First-principles data

polar o-phase (Pca21) HfO2 (011) film with 8 layers of metal ions and vacuum on both sides, polar c axis, 2 O replaced with F (2 F per O) on each face of a 37 Å² surface cell; r²SCAN+rVV10 (remark: not checked against measurements; includes the effect of the field from its faces' net charge); surface excess energy per unit area, averaged over the top and bottom surfaces and referenced to the crystal and free HF and H2O at 0 K -0.053 J/m2; excess energy over the bulk monoclinic (P21/c) polymorph and free HF and H2O molecules at 0 K 29.5 meV per cation
polar o-phase (Pca21) Hf0.5Zr0.5O2 (111) film with 2 layers of metal ions and vacuum on both sides, c-axis polarization, alternating hafnium and zirconium planes, H2O uptake of 4 per 45 Å² per side; PBEsol on r²SCAN+rVV10 geometries (remark: not checked against measurements; includes the effect of the field from its faces' net charge); slab energy in excess of the bulk crystal and free H2O at 0 K, divided by the total area of both surfaces -0.362 J/m2; E − E_ref (ref.: bulk monoclinic P21/c with isolated H2O at 0 K) -200.8 meV per cation
a free-standing (001) film of 2 cation layers cut from tetragonal (P42/nmc) ZrO2, indexed on a 3.6 × 3.6 × 5.2 Å cell, with 2 H2O taken up on each face per 26 Å² cell; HSE06 on r²SCAN+rVV10 geometries (remark: not checked against measurements; the film left that phase as it relaxed, and what it became depends on the search); slab energy in excess of the bulk crystal and free H2O at 0 K, divided by the total area of both surfaces -0.070 J/m2; E − E_ref (ref.: bulk monoclinic P21/c with isolated H2O at 0 K) 39.1 meV per cation